Computed values

Crystal, Space group, System, expt., Method, Remark, Net moment [μB/atom]
TiVSeTe3, P3m1, -, -, LDA, -, 0.10
ZnMnLa2N, P4/mmm, -, -, v2-sregTM, -, 0.00
Mn5HgS2Te4, P3m1, -, -, PBEsol, not the ground state, 2.02
manganese monoselenide, Cmc21, -, -, r²SCANh, -, 0.00
Au4MnHf, P4/mmm, P = 8 GPa, -, PBEsol, -, 0.65
Co2Ni2GePb, P4mm, -, -, PBEsol+SOC, -, 0.21
FeBaAsO6, P312, lattice fixed to that of BaRuAsO6, -, r²SCAN, -, 0.33
L12 PtNi3, Pm-3m, -, "saturation moment per atom = 0.38 μB (Cu3Au type (L1_2), ordered, annealed, ordered; extrapolated to 0 K)", rSCAN, -, 0.69